Relaxed structures from a DFT study of In on Zn's site at the Zn core of the 30° Shockley partial in ZnSe (F-43m)

They can include metastable forms and reference structures, such as a clean host or a free molecule. Learned potentials proposed many of the starting structures, and made any amorphous part.

The defect in the dipole's cell (InSe288Zn287, charge +1), relaxed in r2SCAN:
576
Lattice="21.4935 -19.6491 0.9503 20.2659 19.6491 -1.1305 0 0 16.0278" pbc="T T T"
Se 11.007 9.369 -0.539
Zn 27.235 10.268 -0.523
Se 27.236 12.692 -0.485
Se 15.689 6.109 -0.38
Se 22.663 6.132 -0.351
Zn 24.95 6.98 -0.413
Se 17.988 9.381 -0.38
Se 24.937 9.416 -0.431
Zn 13.329 10.163 -0.441
Zn 20.302 10.205 -0.378
Se 13.356 12.649 -0.442
Se 20.315 12.659 -0.357
Zn 15.692 13.434 -0.372
Zn 22.634 13.498 -0.388
Zn 22.716 3.688 -0.27
Zn 17.999 6.921 -0.347
Se 22.667 15.945 -0.32
Zn 18.093 16.746 -0.277
Se 25.234 -0.429 -0.072
Zn 20.604 0.407 -0.085
Zn 27.465 0.466 -0.106
Zn 13.693 0.388 -0.033
Se 16.162 -3.691 0.145
Zn 18.447 -2.865 0.083
Zn 25.417 -2.888 0.12
Se 27.857 -6.96 0.248
Se 30.186 -3.648 0.227
Se 13.918 -6.963 0.328
Zn 30.176 -6.164 0.32
Zn 11.544 -2.862 0.287
Zn 9.289 -6.141 0.541
Se 9.271 -3.729 0.613
Se 37.241 -3.739 0.643
Zn 32.535 -3.009 0.551
Zn 4.728 -2.851 0.746
Se 32.676 -0.441 0.754
Se 39.709 -0.436 0.8
Zn 37.462 0.434 0.793
Se 4.807 -0.403 0.853
Zn 9.391 0.277 1.05
Zn 2.547 0.428 0.95
Se 37.588 2.868 1.046
Zn 33.05 3.837 1.145
Zn 5.128 3.673 1.192
Se 33.063 6.233 1.265
Zn 30.656 0.69 1.371
Se 9.817 2.759 1.365
Zn 7.52 6.886 1.399
Se 30.748 3.042 1.453
Se 12.165 6.04 1.534
Zn 28.402 7.043 1.455
Se 28.406 9.46 1.468
Zn 26.085 13.514 1.533
Zn 12.172 3.528 1.589
Se 26.129 6.162 1.587
Zn 14.478 6.873 1.611
Se 14.493 9.355 1.57
Se 21.466 9.394 1.624
Zn 16.813 10.17 1.62
Zn 23.771 10.231 1.58
Se 16.84 12.64 1.636
Se 23.774 12.67 1.607
Se 16.954 2.848 1.723
Se 23.895 2.856 1.744
Zn 19.247 3.667 1.745
Zn 26.148 3.731 1.66
Se 19.185 6.12 1.663
Zn 21.485 6.946 1.651
Zn 19.166 13.465 1.652
Se 19.213 15.927 1.722
Zn 21.547 16.773 1.698
Se 21.781 -0.422 1.934
Se 28.674 -0.426 1.935
Zn 17.144 0.398 1.915
Zn 24.053 0.414 1.915
Se 14.879 -0.427 1.971
Se 24.252 -16.768 2.105
Zn 19.664 -15.937 2.126
Se 19.627 -3.683 2.096
Se 26.63 -3.685 2.147
Zn 14.972 -2.868 2.137
Zn 21.923 -2.873 2.084
Se 19.703 -13.491 2.205
Se 26.66 -13.507 2.223
Zn 22.034 -12.671 2.187
Se 22.041 -10.216 2.209
Zn 17.417 -9.382 2.246
Zn 24.364 -9.414 2.226
Se 17.384 -6.945 2.227
Se 24.35 -6.949 2.191
Zn 26.668 -6.164 2.236
Zn 19.688 -6.13 2.179
Zn 28.946 -2.918 2.187
Zn 15.128 -12.626 2.283
Se 29.017 -10.269 2.316
Se 15.104 -10.203 2.326
Se 31.349 -6.965 2.347
Zn 12.748 -6.13 2.333
Se 12.703 -3.715 2.284
Zn 31.337 -9.465 2.4
Zn 10.455 -9.376 2.479
Se 10.445 -6.96 2.528
Zn 33.686 -6.219 2.508
Se 33.73 -3.704 2.571
Zn 8.134 -2.822 2.626
Se 5.828 -3.709 2.733
Zn 36.105 -2.997 2.657
Se 36.357 -0.486 2.845
Zn 40.873 0.424 2.817
Se 1.382 -0.416 2.945
Zn 6.017 0.367 2.864
In 33.981 0.46 2.873
Se 8.225 -0.464 2.979
Zn 36.555 3.757 3.069
Se 6.263 2.839 3.195
Se 34.154 3.022 3.19
Zn 31.899 7.043 3.292
Zn 8.666 3.497 3.383
Se 8.671 6.028 3.406
Se 29.585 6.245 3.448
Zn 29.531 3.848 3.471
Zn 10.987 6.862 3.516
Se 11.003 9.359 3.466
Zn 27.235 10.268 3.485
Se 27.236 12.691 3.522
Se 13.433 2.797 3.632
Se 15.687 6.101 3.624
Zn 24.95 6.98 3.595
Se 17.987 9.378 3.627
Se 24.937 9.415 3.577
Zn 13.325 10.159 3.564
Zn 20.301 10.204 3.629
Se 13.353 12.646 3.568
Zn 15.69 13.433 3.644
Zn 22.633 13.497 3.62
Se 27.328 2.889 3.67
Zn 15.725 3.634 3.7
Zn 22.717 3.688 3.739
Se 22.663 6.132 3.657
Zn 17.996 6.917 3.658
Se 20.314 12.658 3.651
Se 22.667 15.944 3.69
Zn 18.089 16.744 3.735
Se 20.437 2.853 3.762
Se 11.441 -0.51 3.855
Se 18.323 -0.418 3.937
Se 25.235 -0.43 3.938
Zn 20.601 0.406 3.923
Zn 27.465 0.467 3.916
Zn 13.65 0.323 3.978
Se 20.77 -16.775 4.127
Zn 23.117 -15.948 4.111
Se 16.154 -3.685 4.149
Se 23.116 -3.686 4.102
Zn 18.441 -2.865 4.09
Zn 25.419 -2.889 4.131
Se 23.172 -13.49 4.188
Zn 25.51 -12.69 4.22
Zn 18.583 -12.649 4.218
Se 18.569 -10.21 4.245
Se 25.526 -10.221 4.235
Zn 20.888 -9.397 4.214
Se 20.861 -6.946 4.186
Zn 16.211 -6.121 4.231
Zn 23.172 -6.145 4.188
Se 30.185 -3.648 4.24
Se 16.252 -13.47 4.281
Zn 13.942 -9.38 4.338
Zn 27.856 -9.439 4.302
Se 13.914 -6.957 4.331
Se 27.856 -6.954 4.255
Zn 30.176 -6.164 4.334
Zn 11.562 -2.841 4.325
Se 11.626 -10.191 4.466
Zn 9.285 -6.127 4.551
Se 9.271 -3.721 4.61
Zn 32.531 -3.019 4.588
Se 37.236 -3.739 4.672
Zn 4.728 -2.853 4.757
Se 39.708 -0.437 4.813
Se 4.806 -0.405 4.876
Zn 37.467 0.439 4.93
Se 32.718 -0.471 4.97
Zn 2.547 0.426 4.964
Se 37.588 2.876 5.075
Zn 5.116 3.677 5.184
Zn 33.045 3.841 5.282
Se 33.064 6.238 5.282
Zn 30.687 0.698 5.436
Se 9.898 2.765 5.438
Zn 7.513 6.9 5.375
Se 30.738 3.049 5.461
Se 12.183 6.084 5.54
Zn 28.402 7.042 5.469
Se 28.406 9.459 5.476
Zn 26.092 13.52 5.538
Zn 12.205 3.599 5.587
Se 26.129 6.16 5.595
Zn 14.499 6.893 5.615
Se 14.499 9.369 5.576
Se 21.467 9.395 5.631
Zn 16.819 10.176 5.628
Zn 23.773 10.234 5.587
Se 16.842 12.643 5.647
Se 23.779 12.675 5.614
Se 16.949 2.849 5.727
Zn 26.15 3.73 5.671
Se 19.184 6.121 5.67
Zn 21.484 6.947 5.658
Zn 19.167 13.468 5.66
Se 19.211 15.927 5.732
Zn 21.543 16.773 5.706
Zn 10.274 0.277 5.765
Se 23.896 2.856 5.751
Zn 19.243 3.667 5.75
Se 21.782 -0.422 5.941
Se 28.686 -0.42 5.945
Zn 17.144 0.401 5.928
Zn 24.053 0.414 5.926
Se 14.881 -0.43 5.988
Se 24.246 -16.768 6.113
Zn 19.666 -15.935 6.144
Se 19.627 -3.683 6.101
Zn 21.923 -2.872 6.091
Se 19.705 -13.489 6.215
Se 26.656 -13.503 6.225
Zn 22.036 -12.67 6.197
Se 22.043 -10.215 6.218
Zn 24.366 -9.414 6.236
Se 17.383 -6.944 6.232
Se 24.352 -6.949 6.2
Zn 26.67 -6.163 6.249
Zn 19.688 -6.13 6.185
Se 26.633 -3.683 6.156
Zn 14.981 -2.867 6.156
Zn 28.95 -2.913 6.208
Zn 15.13 -12.624 6.305
Se 29.015 -10.261 6.315
Se 15.104 -10.201 6.332
Zn 17.418 -9.381 6.255
Zn 12.751 -6.144 6.348
Se 12.715 -3.729 6.302
Zn 31.338 -9.467 6.407
Se 31.351 -6.968 6.355
Zn 10.455 -9.38 6.487
Se 10.445 -6.964 6.531
Zn 33.687 -6.215 6.523
Se 33.735 -3.72 6.591
Zn 8.165 -2.855 6.645
Se 5.843 -3.698 6.741
Zn 36.09 -2.923 6.676
Zn 40.87 0.419 6.835
Se 8.214 -0.437 6.904
Se 36.235 -0.444 6.859
Zn 5.984 0.442 6.872
Se 1.378 -0.417 6.955
Zn 34.015 0.484 6.973
Zn 36.489 3.739 7.096
Se 6.275 2.883 7.192
Se 34.157 2.902 7.209
Zn 31.901 7.047 7.312
Zn 8.674 3.616 7.369
Se 8.665 6.099 7.4
Zn 29.535 3.843 7.497
Se 29.587 6.243 7.458
Zn 11 6.874 7.53
Se 11.007 9.368 7.477
Zn 27.236 10.268 7.493
Se 27.237 12.692 7.529
Se 13.444 2.828 7.637
Se 15.69 6.109 7.633
Zn 24.951 6.98 7.603
Se 17.988 9.38 7.634
Se 24.937 9.415 7.583
Zn 13.33 10.163 7.575
Zn 20.302 10.205 7.637
Se 13.357 12.645 7.579
Zn 15.688 13.448 7.649
Zn 22.633 13.498 7.627
Se 27.328 2.888 7.679
Zn 15.745 3.645 7.714
Zn 22.717 3.688 7.746
Se 22.663 6.132 7.663
Zn 17.999 6.92 7.667
Se 20.315 12.659 7.658
Se 22.667 15.945 7.695
Zn 18.081 16.752 7.743
Se 20.437 2.853 7.767
Se 11.451 -0.464 7.935
Se 18.329 -0.419 7.944
Se 25.24 -0.428 7.947
Zn 20.605 0.407 7.93
Zn 27.475 0.465 7.931
Zn 13.693 0.388 7.98
Se 20.773 -16.778 8.139
Zn 23.117 -15.947 8.123
Se 23.116 -3.685 8.108
Zn 18.447 -2.865 8.098
Zn 25.419 -2.887 8.138
Se 23.175 -13.49 8.197
Zn 18.575 -12.655 8.228
Zn 25.515 -12.692 8.23
Se 25.529 -10.222 8.244
Zn 20.885 -9.397 8.221
Se 20.86 -6.946 8.192
Zn 16.215 -6.126 8.24
Zn 23.171 -6.144 8.194
Se 16.162 -3.691 8.16
Se 30.2 -3.638 8.247
Se 16.249 -13.48 8.293
Se 18.568 -10.212 8.253
Zn 13.943 -9.385 8.35
Zn 27.862 -9.445 8.313
Se 13.918 -6.963 8.343
Se 27.862 -6.956 8.263
Zn 30.181 -6.151 8.34
Zn 11.545 -2.863 8.301
Se 11.624 -10.188 8.477
Zn 9.29 -6.141 8.555
Se 9.272 -3.729 8.627
Zn 32.545 -2.938 8.591
Se 37.232 -3.729 8.672
Zn 4.728 -2.852 8.76
Se 39.691 -0.433 8.819
Se 4.807 -0.404 8.868
Se 32.755 -0.43 8.885
Zn 37.425 0.414 8.882
Zn 2.547 0.428 8.968
Zn 9.392 0.277 9.063
Se 37.585 2.861 9.075
Zn 5.128 3.673 9.206
Zn 33.074 3.812 9.238
Se 33.066 6.219 9.288
Zn 30.73 0.677 9.424
Se 9.817 2.758 9.379
Zn 7.52 6.887 9.413
Se 30.752 3.039 9.469
Se 12.165 6.039 9.548
Zn 28.404 7.042 9.476
Se 28.406 9.46 9.484
Zn 26.086 13.514 9.547
Zn 12.172 3.528 9.603
Se 26.129 6.161 9.602
Zn 14.478 6.872 9.625
Se 14.494 9.353 9.584
Se 21.466 9.393 9.638
Zn 16.813 10.172 9.634
Zn 23.771 10.23 9.594
Se 23.774 12.67 9.62
Se 16.954 2.848 9.737
Zn 26.15 3.73 9.678
Se 19.186 6.119 9.677
Zn 21.485 6.945 9.665
Se 16.84 12.641 9.65
Zn 19.165 13.468 9.666
Se 19.212 15.928 9.735
Zn 21.544 16.774 9.711
Se 23.895 2.856 9.758
Zn 19.247 3.666 9.759
Se 21.783 -0.422 9.949
Zn 17.143 0.398 9.929
Zn 24.056 0.414 9.932
Se 14.879 -0.427 9.985
Se 28.705 -0.412 9.952
Se 24.253 -16.768 10.12
Zn 19.65 -15.94 10.149
Se 19.628 -3.683 10.111
Zn 21.923 -2.872 10.099
Se 19.704 -13.493 10.222
Se 26.66 -13.506 10.238
Zn 22.032 -12.671 10.203
Se 22.042 -10.216 10.224
Zn 24.365 -9.412 10.241
Se 17.384 -6.946 10.242
Se 24.353 -6.947 10.205
Zn 19.688 -6.13 10.193
Se 26.636 -3.68 10.161
Zn 14.972 -2.868 10.152
Zn 28.952 -2.903 10.205
Zn 15.124 -12.629 10.311
Se 29.018 -10.268 10.33
Se 15.104 -10.205 10.342
Zn 17.417 -9.383 10.262
Zn 26.671 -6.159 10.251
Zn 12.748 -6.13 10.348
Se 12.703 -3.715 10.298
Zn 31.337 -9.461 10.415
Se 31.351 -6.964 10.361
Zn 10.455 -9.376 10.498
Se 10.445 -6.959 10.543
Zn 33.686 -6.201 10.524
Se 33.735 -3.711 10.589
Zn 8.134 -2.822 10.64
Se 5.829 -3.709 10.747
Zn 36.088 -2.914 10.677
Zn 40.865 0.417 10.832
Se 36.23 -0.442 10.859
Zn 6.018 0.367 10.877
Zn 33.993 0.464 10.896
Se 8.226 -0.464 10.992
Se 1.379 -0.417 10.959
Zn 36.481 3.724 11.089
Se 6.264 2.839 11.209
Se 34.153 2.887 11.203
Zn 31.905 7.039 11.308
Zn 8.666 3.497 11.396
Se 8.671 6.028 11.419
Zn 29.543 3.838 11.487
Se 29.588 6.24 11.463
Zn 10.988 6.863 11.529
Se 11.003 9.359 11.479
Zn 27.235 10.268 11.5
Se 27.236 12.691 11.536
Se 13.433 2.797 11.646
Se 15.687 6.101 11.638
Zn 24.95 6.98 11.609
Se 17.988 9.377 11.639
Se 24.937 9.415 11.591
Zn 13.326 10.159 11.577
Zn 20.301 10.204 11.643
Se 13.356 12.643 11.578
Zn 22.633 13.497 11.633
Se 27.332 2.89 11.685
Zn 15.725 3.634 11.715
Se 22.663 6.132 11.671
Zn 17.996 6.916 11.672
Se 20.315 12.658 11.664
Zn 15.686 13.446 11.651
Se 22.668 15.944 11.703
Zn 18.081 16.752 11.745
Se 20.437 2.853 11.776
Zn 22.717 3.688 11.753
Se 11.441 -0.509 11.869
Zn 20.6 0.406 11.935
Zn 27.48 0.466 11.927
Se 18.323 -0.418 11.95
Se 25.244 -0.428 11.952
Zn 13.65 0.323 11.992
Se 20.771 -16.779 12.141
Zn 23.113 -15.949 12.125
Se 23.117 -3.686 12.115
Zn 18.441 -2.865 12.104
Zn 25.42 -2.887 12.142
Se 23.173 -13.491 12.202
Zn 18.57 -12.659 12.232
Zn 25.509 -12.688 12.234
Se 25.527 -10.219 12.249
Zn 20.885 -9.399 12.228
Se 20.861 -6.948 12.199
Zn 16.211 -6.122 12.246
Zn 23.172 -6.145 12.201
Se 16.154 -3.685 12.163
Se 30.199 -3.636 12.249
Se 16.248 -13.49 12.297
Se 18.568 -10.216 12.259
Zn 27.858 -9.434 12.315
Se 13.914 -6.957 12.345
Se 27.861 -6.949 12.268
Zn 30.181 -6.147 12.343
Zn 11.562 -2.841 12.339
Zn 13.941 -9.381 12.353
Se 11.625 -10.194 12.481
Zn 9.285 -6.126 12.565
Se 9.27 -3.72 12.625
Zn 32.546 -2.935 12.583
Se 37.233 -3.73 12.673
Zn 4.728 -2.853 12.77
Se 39.689 -0.433 12.823
Se 4.807 -0.405 12.889
Se 32.751 -0.425 12.862
Zn 37.421 0.414 12.865
Zn 2.547 0.426 12.974
Se 37.584 2.86 13.077
Zn 5.116 3.677 13.197
Zn 33.074 3.806 13.216
Se 33.065 6.215 13.291
Zn 30.724 0.676 13.41
Zn 7.514 6.9 13.388
Se 9.898 2.765 13.452
Se 30.752 3.037 13.473
Zn 28.404 7.04 13.478
Se 28.406 9.457 13.49
Zn 12.205 3.599 13.601
Se 12.184 6.084 13.554
Se 26.129 6.161 13.609
Zn 14.499 6.892 13.629
Se 14.499 9.368 13.59
Se 21.467 9.396 13.645
Zn 16.819 10.176 13.639
Zn 23.772 10.235 13.601
Se 23.779 12.676 13.628
Zn 26.092 13.52 13.552
Se 16.949 2.849 13.741
Zn 26.151 3.73 13.68
Se 19.184 6.121 13.684
Zn 21.484 6.947 13.672
Se 16.843 12.643 13.653
Zn 19.168 13.468 13.671
Se 19.213 15.928 13.738
Zn 21.544 16.774 13.717
Zn 10.274 0.277 13.78
Se 23.896 2.856 13.765
Zn 19.243 3.667 13.764
Zn 17.144 0.401 13.941
Zn 24.052 0.414 13.932
Se 14.881 -0.43 14.002
Se 21.781 -0.422 13.953
Se 28.704 -0.412 13.958
Se 24.247 -16.769 14.125
Se 19.626 -3.684 14.115
Zn 21.922 -2.873 14.103
Zn 19.651 -15.941 14.151
Se 19.704 -13.494 14.227
Se 26.656 -13.503 14.238
Zn 22.033 -12.672 14.209
Se 22.042 -10.217 14.231
Zn 24.365 -9.414 14.248
Se 17.383 -6.946 14.245
Se 24.352 -6.949 14.213
Zn 19.687 -6.131 14.198
Se 26.634 -3.682 14.168
Zn 14.981 -2.867 14.17
Zn 28.948 -2.903 14.2
Zn 15.122 -12.63 14.307
Se 29.016 -10.261 14.328
Se 15.102 -10.205 14.345
Zn 17.415 -9.384 14.266
Zn 26.67 -6.162 14.258
Se 12.715 -3.728 14.316
Zn 31.339 -9.466 14.418
Se 31.352 -6.967 14.365
Zn 12.751 -6.144 14.362
Zn 10.454 -9.38 14.498
Se 10.445 -6.964 14.545
Zn 33.687 -6.211 14.523
Se 33.737 -3.716 14.584
Zn 8.165 -2.854 14.659
Zn 36.092 -2.924 14.676
Se 5.843 -3.698 14.755
Zn 40.87 0.419 14.827
Zn 34.006 0.477 14.826
Se 8.214 -0.437 14.919
Se 36.231 -0.445 14.861
Zn 5.984 0.442 14.885
Se 1.378 -0.417 14.965
Zn 36.486 3.735 15.081
Se 6.275 2.883 15.206
Se 34.155 2.888 15.2
Zn 31.901 7.046 15.302
Zn 8.674 3.616 15.383
Se 8.665 6.099 15.414
Zn 29.538 3.839 15.481
Se 29.588 6.24 15.469
Zn 11 6.874 15.544
Se 13.444 2.828 15.651
Se 27.33 2.889 15.691
Zn 15.745 3.645 15.728
Se 20.436 2.853 15.781
Se 11.451 -0.464 15.95
Se 18.329 -0.42 15.957
Se 20.773 -16.779 16.145
Zn 23.117 -15.948 16.134
Se 23.114 -3.686 16.122
Se 23.175 -13.491 16.209
Zn 18.573 -12.657 16.236
Zn 25.514 -12.693 16.243
Zn 20.884 -9.399 16.234
Se 20.859 -6.948 16.206
Zn 23.17 -6.145 16.207
Se 16.247 -13.484 16.299
Se 18.567 -10.214 16.265
Se 25.527 -10.224 16.257
Zn 27.86 -9.449 16.326
Zn 16.214 -6.127 16.252
Zn 13.943 -9.386 16.359
Se 11.624 -10.19 16.487
